DFT results

Within HISS, a single oxygen vacancy with 2 extra H near the amorphous HfO₂/amorphous SiO₂ heterointerface (model 2) (distance from interface 1 into the amorphous HfO₂: 0.3 Å) (remark: one site in one model; a metastable level in HSE06; the same calculation in HSE06 missed its lab check) is found to have a Fermi level above the amorphous HfO₂ VBM at which charge states +1 and 0 have equal formation energy of 2.30 eV.
Within HSE06, an O vacancy with added H near the interface of amorphous HfO2 on amorphous Al2O3 (0.1 Å into the amorphous Al2O3 from interface 1) (remark: one site in one model; a metastable level; the glass itself may hold the carrier; this method missed its lab check) is found to have a Fermi level above the amorphous HfO₂ VBM at which charge states +1 and 0 have equal formation energy of 4.77 eV.